DFT results

Calculations on the interlayer sliding transition AbC AbC → AbC BcA in parallel bilayer SnS2 (stacking listed bottom to top, anions in uppercase) with optB86b-vdW (remark: not checked against measurements) yield a peak interlayer shear stress (out of AbC AbC stacking) of 455 MPa.